At the rSCAN level, BaCo$_{2}$H$_{6}$ (P6/mmm) shows a net spin moment of 0.3 Bohr magnetons per atom.
According to LDA (VWN), UAu$_{2}$Si$_{2}$ (P4/nmm) (remark: not the ground state) has a net spin moment of 0.5 Bohr magnetons per atom.